## KBC$_5$ [#25], start: r²SCAN, carriers: electrons
G₀W₀@r²SCAN, with spin-orbit coupling where it matters, averaged at 300 K, over all directions results
average electron effective mass (G0W0): 0.11 mₑ

## NbNaS$_2$ [#194]
G₀W₀@r²SCAN, with spin-orbit coupling where it matters, averaged at 300 K, over all directions results
average electron effective mass (G0W0): 0.63 mₑ

## NbKS$_2$ [#160]
G₀W₀@r²SCAN, with spin-orbit coupling where it matters, averaged at 300 K, over all directions results
average electron effective mass (G0W0): 0.69 mₑ

## ZnHgTe$_2$ [#122], start: r²SCAN, carriers: electrons
G₀W₀@r²SCAN, with spin-orbit coupling where it matters, averaged at 300 K, over all directions results
average electron effective mass (G0W0): 0.07 mₑ

## ZnRb$_4$P$_2$ [#166]
G₀W₀@r²SCAN, with spin-orbit coupling where it matters, averaged at 300 K, over all directions results
average electron effective mass (G0W0): 0.30 mₑ

## HgAg$_2$SiTeS$_3$ [#8]
G₀W₀@r²SCAN, with spin-orbit coupling where it matters, averaged at 300 K, over all directions results
average electron effective mass (G0W0): 0.22 mₑ

## ZrSe$_2$ [#166]
G₀W₀@r²SCAN, with spin-orbit coupling where it matters, averaged at 300 K, over all directions results
average electron effective mass (G0W0): 0.45 mₑ

## V$_2$Ca$_3$O$_8$ [#12]
G₀W₀@r²SCAN, with spin-orbit coupling where it matters, averaged at 300 K, over all directions results
average electron effective mass (G0W0): 2.11 mₑ

## Ta$_5$Bi$_3$K$_8$O$_{24}$ [#160], start: r²SCAN, carriers: electrons
G₀W₀@r²SCAN, with spin-orbit coupling where it matters, averaged at 300 K, over all directions results
average electron effective mass (G0W0): 0.29 mₑ

## sillenite TiBi$_{12}$O$_{20}$
G₀W₀@r²SCAN, with spin-orbit coupling where it matters, averaged at 300 K, over all directions results
average electron effective mass (G0W0): 1.00 mₑ

## inverse spinel Mg2SnO4 [Imma], start: r²SCAN, carriers: electrons
G₀W₀@r²SCAN, with spin-orbit coupling where it matters, averaged at 300 K, over all directions results
average electron effective mass (G0W0): 0.33 mₑ

## Li4HgP2 [Cc], start: r²SCAN, carriers: electrons
G₀W₀@r²SCAN, with spin-orbit coupling where it matters, averaged at 300 K, over all directions results
average electron effective mass (G0W0): 0.40 mₑ